{"formula": "Ge3N4", "sg": "I-43d", "case": "S substituting for N, 1 in 16", "xc": "PBE+D3", "substitution energy E_sub [eV]": 2.33}
{"formula": "Nb2CSn MAX phase", "sg": "P63/mmc", "case": "Pb substituting for Sn, 1 in 8", "xc": "SevenNet-0 (machine-learned potential)", "substitution energy E_sub [eV]": 0.63}
{"formula": "stishovite (silicon dioxide)", "case": "B_Si defect, 1 in 8", "xc": "GGA-PBE", "substitution energy E_sub [eV]": 4.68}
{"formula": "L12 PtCu₃", "case": "Zn_Pt defect, 1 in 8", "xc": "GGA-PBE", "substitution energy E_sub [eV]": 0.05}